First-principles data

compound, symmetry, case, functional, remark, result
gas-phase formation of Y(SiHCl2)Cl2 and HCl from YCl3 and SiH2Cl2 by silylation, -, -, ωB97X-D3(BJ), -, H-Cl distance (new bond in the second product) 1.28 Å; H-Cl Mayer bond order (new bond in the second product) 0.99
2L GaSe in the parallel AbbA BccB structure, -, "out-of-plane pressure of 2 GPa, stacking labeled bottom to top, anions in uppercase", rev-vdW-DF2 with spin-orbit coupling, not checked against measurements, mean electrostatic potential at the upper layer's atoms minus the lower's -42.1 mV
hexagonal TaB2 (tantalum boride), P6/mmm, substitutional Sn on the Ta site, optB86b-vdW on r2SCAN geometries, not checked against measurements, solution energy (against bulk Sn and bulk Ta) 6.60 eV
interstitial O in amorphous In-Ga-Zn-O with an In:Ga:Zn atomic ratio of 2:1:2, -, "site that relaxes to a peroxide ion in charge state 0, with one O bonded to Ga at 2.12 Å and In at 2.23 Å and the second O to Ga at 1.94 Å and Zn at 1.97 Å", HISS, "a learned potential made the glass; not checked against measurements, and a related check on crystals missed; a single hole may be bound too weakly; one site in one model; includes a lasting rearrangement of the glass", transition level below conduction band (0/-1) 0.86 eV; transition level below conduction band (-1/-2) 1.88 eV; transition level above valence band (0/-1) 2.45 eV; transition level above valence band (-1/-2) 1.43 eV
clean Cu(100), -, "ordered monolayer of C6H6O (R-OH → RO* + ½ H2, R = phenyl), 4.51 molecules per square nanometre, with 2 in the computational cell", rev-vdW-DF2, this kind of calculation missed its lab check; such changes were mostly too negative, change in work function on coating -0.33 eV
layered hexagonal (held flat) GaN with As on 2.08% of the anion sites, -, "stress-free, Ga48N47As cell", HSE06 on r2SCAN+rVV10 geometries, this method missed its lab check, computed band gap (counting any defect levels) 2.39 eV
cubic NbC (niobium carbide), Fm-3m, [100] tensile deformation with full transverse and shear relaxation, r²SCAN, -, strain energy (at 1% tensile strain) 2.2 meV/atom; strain energy (at 2.5% tensile strain) 12.8 meV/atom; strain energy (at 5% tensile strain) 45.9 meV/atom
clean Pd(111), -, "O atom (bonded to H and C) of intact adsorbed HCOOH, 0.95 nm⁻² coverage", RPBE ΔSCF on r2SCAN+rVV10 geometries, -, "core-level O 1s binding energy (from the Fermi level, calibrated to one measured line) 533.04 eV"
a-In-Ga-O (cation ratio In:Ga = 2:1), -, "Ga atom (neighbours O at 1.89, 1.89, 1.94, 2.04 and 2.04 Å; nearest metal Ga at 3.08 Å; 3.77 Å from the defect) at interstitial H (charge +1; as a hydroxyl; nearest metals In at 2.6 Å, In at 2.8 Å, In at 2.8 Å, Ga at 3.3 Å and In at 3.6 Å)", HSE06 ΔSCF on r2SCAN geometries, "not checked against measurements; a learned potential made the glass; without the cell's charged background, about 0.2 eV higher per unit of positive charge", core-level Ga 2p binding-energy shift (relative to its element's mean in the defect-free film) 0.11 eV
a-Ga-Zn-O (cation ratio Ga:Zn = 5:1), -, "O atom (bonded to 3 Ga; 3.12 Å from the defect) at an O vacancy (charge 0; the missing O was bonded to 3 Ga and 1 Zn; nearest metals Ga at 1.6 Å, Ga at 1.8 Å, Ga at 2.1 Å, Zn at 2.7 Å and Ga at 3.5 Å)", r²SCAN, not checked against measurements; a learned potential made the glass; with the core hole its sign may differ, initial-state O 1s binding-energy shift (relative to its element's mean in the defect-free film) -0.09 eV; initial-state O 1s binding-energy shift (relative to the same atom without the defect) -0.02 eV
reaction Ru(cymene)(chd)* → Ru(cyclo[C(CH(CH2)(CH3))CHCHC(CH3)CHCH])(chd)* + H* on Ru(10-15), -, "chd: 1,3-cyclohexadiene, cymene: p-cymene", r2SCAN+rVV10//rev-vdW-DF2, "the same calculation in rev-vdW-DF2 missed its lab check; an adsorbate's ring lies on the surface, and has nearly left its metal", activation barrier from the adsorbed reactant 0.65 eV
reaction Al(acac)Cl* → Al(acac)* + Cl* on Al/Cu-terminated θ-CuAl2(101), -, acac: acetylacetonate, rev-vdW-DF2, -, Al-Cl distance in the transition state (breaking bond) 3.06 Å; magnitude of the transition state's imaginary frequency (rigid slab) 42 cm-1; net Bader charge on the adsorbate in the transition state 0.08 e; zero-point correction to the forward barrier 0.01 eV
non-crystalline In–Ga–Zn oxide with [In]:[Ga]:[Zn] = 3:1:1, -, "In atom (bonded to 5 O; 3.61 Å from the defect) at an O vacancy with one H 2.9 Å away (charge -1; as H on metal; the missing O was bonded to 2 In, 1 Ga and 1 Zn; the metals nearest to the vacant site are In at 1.4 Å, Ga at 1.7 Å, In at 2.5 Å, Zn at 2.5 Å and In at 3.6 Å)", HSE06 on r2SCAN geometries, "such values missed their lab check, which had only other elements; a learned potential made the glass; metals trap two of the electrons, and in HSE06 such forms are almost never as stable as charge +1", quadrupole coupling C_Q of ¹¹⁵In -266 MHz
wurtzite OZn, -, "substitutional Au on the Zn site, charge state +1, Au relaxed off-center", PBEsol, sensitive to a small gap between the defect's levels, on-site force constant of Au (softest direction) 5.5 eV/Å²; on-site force constant of Au (intermediate direction) 8.9 eV/Å²; on-site force constant of Au (stiffest direction) 29.5 eV/Å²
β-Si3N4(0001) with 6.0 NH2/nm² and 6.0 NH/nm², -, "band of the rock of NH2 bonded to Hf and Si (mixed with the twist of NH2 bonded to Hf and Si; one mode per cell) at the reacting site after the step N-H* + HfI4 → N-HfI3* + HI, cell area 1.5 nm²", r2SCAN+rVV10, "not checked against measurements; the product may have lower forms; less sure, as it couples to atoms that were held", "infrared intensity (per cell, field normal to the surface) 4.7 km/mol"
Al diffusion along the coincidence interface of Cu(111) with two sheets of 2H-MoS2, -, "lattices matched 19:12 by surface cells, in-plane rotation 6.6°, MoS2 lattice strained to fit by -0.2% and -0.2%", rev-vdW-DF2, the same calculation in r2SCAN missed its lab check; an idealized interface, energy of the substitutional Al above the most stable state of Al there 0.00 eV; energy of the pair of substitutional Al and a vacancy on Cu sites above the most stable state of Al there 0.39 eV
one C atom on free-standing graphene with a single C vacancy whose 3 rim atoms are replaced by N, -, at the landing position, rev-vdW-DF2 on r2SCAN+rVV10 geometries, -, net spin moment 0.69 μB
the third transition state in the aqueous cleavage of the Si-N bond of Si(NH2)2(OH)-NHSiH3 (a cluster model of silicon nitride) by HF, -, "no further explicit waters, etchant at 1 mol/L, associative path; at this point: Si-N breaks", ωB97M-V/SMD//B3LYP-D4, -, Si-N Wiberg bond order (bond to the leaving group) 0.18; intrinsic atomic orbital charge on the central Si 1.81 e; intrinsic atomic orbital charge on the leaving N -0.98 e
InGaZnO4 (indium gallium zinc oxide), -, "O recoil, layered Ga/Zn-ordered phase, axes b < a < c, first shell 2 Ga and 2 Zn, N = 182, 0 K, initial velocity along [1 -0.3 -0.75], 42° from the nearest neighbour bond, O atom 2.6 Å along the track at 0.3 Å impact parameter, one trajectory, recoil energy 24.8 eV", r²SCAN, not checked against measurements, energy stored in the relaxed damage 5.97 eV
Si-I, -, "Au on a lattice site paired with Sn on a lattice site, charge 0, spin 1/2, about Cs symmetry, nucleus: Sn with 3 Si at 2.54 to 2.55 Å and 1 Au at 2.67 Å, part of the defect, 3.83 Å from the atom with the most spin", HSE06, the isotropic part lacks core polarization, principal ¹¹⁹Sn hyperfine value (smallest in size) 52.8 MHz; principal ¹¹⁹Sn hyperfine value (middle in size) 55.9 MHz; principal ¹¹⁹Sn hyperfine value (largest in size) 89.5 MHz
clean Ge(001) 2×1, -, "reaction GeH3SiH3(g) → GeH2SiH3* + H* (dissociative adsorption) at the two atoms of one dimer (bare Ge and bare Ge), 2.56 nm² surface cell", transition-state theory on HSE06-D3(BJ)//r2SCAN+rVV10, r2SCAN+rVV10 missed its lab check on barriers, "log10 of the rate of crossing the barrier in s⁻¹ (from the gas at 1 Torr, per free site, 300 °C) 2.1; log10 of the rate of crossing the barrier in s⁻¹ (from the gas at 1 Torr, per free site, 400 °C) 2.0; log10 of the rate of crossing the barrier in s⁻¹ (from the gas at 1 Torr, per free site, 500 °C) 1.9; log10 of the rate constant of crossing the barrier in s⁻¹ (from the adsorbed state, 300 °C) 6.8; log10 of the rate constant of crossing the barrier in s⁻¹ (from the adsorbed state, 400 °C) 7.6; log10 of the rate constant of crossing the barrier in s⁻¹ (from the adsorbed state, 500 °C) 8.2"
Cl-terminated α-cristobalite SiO2(101) (4.9 Cl nm⁻²), -, "etch step (*O)SiCl3 + Cl2(g) → *OCl + SiCl4(g) (Cl2 breaking the last Si-O back bond; once the site has reacted with 2 HCl), 1.63 nm² surface cell", rev-vdW-DF2//r2SCAN+rVV10, r2SCAN+rVV10 missed its lab check on barriers; a lower path may exist, "activation barrier (from the adsorbed state) 2.45 eV; transition-state energy (relative to the separated reactants) 2.18 eV; reverse barrier (from the adsorbed products) 1.20 eV; overall barrier (largest rise from any state to a later one, desorption included) 2.45 eV"
cubic O3Y2, Ia-3, "substitutional N on the O site paired with a missing Y atom, charge +1, spin 1/2, on the Y site with 6 O at a mean 2.28 Å, about C1 symmetry, nucleus: Y with 6 O at 2.21 to 2.43 Å and 1 N at 2.87 Å, 2.87 Å from the atom with the most spin", PBEsol on HSE06 geometries, the isotropic part lacks core polarization, isotropic ⁸⁹Y hyperfine coupling a 2.60 MHz; axial ⁸⁹Y hyperfine coupling b (A∥ = a + 2b) -0.46 MHz
sapphire (Al2O3), -, "substitutional Ca on the Al site paired with substitutional La on the Al site, ground-state structure at each charge state q", DD-r2SCAN, not checked against measurements, "lowest principal value of the elastic dipole (positive if it expands the crystal) (charge -1, Fermi level at the valence band top) 26.5 eV; middle principal value of the elastic dipole (positive if it expands the crystal) (charge -1, Fermi level at the valence band top) 62.1 eV; highest principal value of the elastic dipole (positive if it expands the crystal) (charge -1, Fermi level at the valence band top) 65.7 eV"
c-BN, -, "substitutional C on the N site, net magnetization 1 μB (q = 0), 0 μB (q = -1)", r²SCAN, -, mass-weighted displacement ΔQ between the charge states (0/-1) 0.49 amu^½ Å; largest displacement of an atom between the charge states (0/-1) 0.08 Å
amorphous SiO2 with one OH group to six Si (modelled as Si36O75H6), -, "reaction Si-OH + CH3OH → Si-OCH3 + H2O of one molecule with one Si-OH bond, at one 1.61 Å bond picked for a low transition state, with the attacked Si bonded to 4 O, and the leaving O to 1 H and 1 Si at an angle of 120° to the bond", r2SCAN on r2SCAN+rVV10 geometries, not checked against measurements; the glass is a bond-switching model, energy of the molecule beside the bond before it reacts (relative to the free gas and the empty glass) -0.10 eV
bare (-111) surface of monoclinic ZrO2, -, "surface O atom (bonded to H and 2 Zr; 0.1 Å above the adsorbate-free surface's top heavy atom) beside reacted H2Se (split into HSe (on Zr) and H (on O)), 0.75 nm⁻² coverage", r2SCAN ΔSCF on r2SCAN+rVV10 geometries, "its lab check passed, but had no case like this; other products may be lower", "core-level O 1s binding energy (from the vacuum level of the adsorbate-free surface, calibrated to one measured line) 536.69 eV; core-level O 1s binding-energy shift (relative to the substrate's own line) 1.55 eV; initial-state part of the O 1s shift (relative to the substrate's own line) 0.39 eV; final-state (screening) part of the O 1s shift (relative to the substrate's own line) 1.16 eV"
gas-phase reaction ZrCl3(OPh) → ZrCl3 + OPh, -, -, a collision-limit estimate on ωB97M(2)//PBE0-D3(BJ), not checked against measurements, log10 of an upper bound on the high-pressure rate constant in s⁻¹ (200 °C) -27.0; log10 of an upper bound on the high-pressure rate constant in s⁻¹ (300 °C) -19.0; log10 of an upper bound on the high-pressure rate constant in s⁻¹ (400 °C) -13.3
A-type La2O3, -, "substitutional Fe on the La site, charge +3, spin 2, about C1 symmetry, nucleus: La with 7 O at 2.32 to 2.79 Å, 3.44 Å from the atom with the most spin", PBEsol on HSE06 geometries, "hardly checked against measurements for such a metal; this charge is never the stable one; a lower, rearranged state exists; not a gapped ground state in this method; the isotropic part lacks core polarization", isotropic ¹³⁹La hyperfine coupling a 13.1 MHz; axial ¹³⁹La hyperfine coupling b (A∥ = a + 2b) 2.71 MHz
interstitial H near the HfSiO4/Si(001) interface, -, "a-HfSiO4, 0.2 Å from interface 2 (bottom Si(001) face against HfSiO4), 1 O neighbours for q = +1, 1 Si neighbours for q = -1", HSE06, one site in one model; its depth differs with its charge; this method missed its lab check, effective correlation energy U (charge 0) 0.06 eV
pristine anatase TiO2(101), -, "ordered monolayer of the carboxylic acid C7H5F9O2 (R-COOH → RCOO* + H*, R = 1H,1H,2H,2H-perfluorohexyl, H* on a surface anion), 3.45 molecules per square nanometre, with 2 in the computational cell", BEEF-vdW on rev-vdW-DF2 geometries, this kind of calculation missed its lab check; such changes were mostly too negative, "change in work function on coating (the step in the vacuum level, with no band bending) 0.72 eV"
decomposition of H2O* to OH* + H* over Mo(321) in the presence of coadsorbed cyclopentadienyl (Cp) at 2.4 nm⁻², -, surface cell area 1.67 nm², RPBE//rev-vdW-DF2, not checked against measurements; the layer rearranges into a lower form than its reference; the layer has a lower arrangement that the search missed, reaction energy (each species adsorbed separately) -1.70 eV